{"formula": "YCoNi", "sg": "Imma", "case": "double counting: fixed, kelvin: 600", "xc": "r2SCAN+DMFT at 600 K with a fixed double counting", "DMFT magnetic-ion character of the band-edge states (lesser of the two edge values, 0 if there is no gap or a broad band defines it) [%]": 0.00}